{"formula": "Cs2TeI4", "sg": "I4/mmm", "case": "(101) facet, 19.3-Å-thick slab", "xc": "PBEsol+D3(BJ)", "electron affinity χ [eV]": 3.2}
{"formula": "MgCd2HgS4", "sg": "P3m1", "case": "Va_Mg^× defect, supercell size: 32 atoms, reference: pure elements", "xc": "TM", "remark": "doubtful: it includes the strain energy of another functional's geometry", "defect formation enthalpy ΔH_f [eV]": 5.6}
{"formula": "Ba3Au3Ag2", "sg": "Cmcm", "case": "(110) facet, 8.8-Å-thick slab", "xc": "PBEsol", "surface formation energy [J/m2]": 0.6}
{"formula": "Au3AgCu2", "sg": "P4/mmm", "xc": "r2SCAN", "ΔE_f [eV/atom]": -0.1}
{"formula": "Fe7B3", "sg": "P6_3mc", "case": "C_B defect, sublattice concentration 1/12", "xc": "PBEsol", "DOS within ~0.4 eV of E_F [states/eV per atom]": 0.884, "electron spin polarization in an energy window around E_F [%]": -10.62, "net magnetic moment of the simulation cell (spin only) [μ_B]": 47.27, "maximum spin magnetic moment on a single atom [μ_B]": 1.843}
{"formula": "Sr2In3Bi2", "sg": "C2/m", "case": "(100) facet, 16.8-Å-thick slab", "xc": "LDA", "workfunction [eV]": 3.4}
{"formula": "Zr4S7Se", "case": "P substituting for S (site 3 of 3) in a sheet, 1 in 21", "xc": "HSE06", "computed width of the largest electronic gap close to E_F [eV]": 1.618, "computed HOMO-LUMO gap [eV]": 0.000}
{"formula": "TiSi2C3", "sg": "Imm2", "case": "(010) facet, 9.6-Å-thick slab", "xc": "optB86b-vdW", "electron affinity χ [eV]": 5.4}
{"formula": "AcRhH6", "sg": "R-3m", "case": "Co substituting for Rh, 1 in 4", "xc": "HSE06", "computed width of the largest electronic gap close to E_F [eV]": 3.129, "computed HOMO-LUMO gap [eV]": 3.129}
{"formula": "CaHfO3", "sg": "R-3", "xc": "HSEsol", "computed VBM–CBM gap [eV]": 6.6}
{"formula": "AuAg2Sn", "sg": "I-4m2", "case": "(100) facet, 8.6-Å-thick slab", "xc": "LDA", "workfunction [eV]": 4.7}
{"formula": "ZrTiS4", "sg": "P2/m", "case": "2D sheet, 2-layer-thick film", "xc": "HSE06+D3", "cleavage energy [J/m2]": 0.3}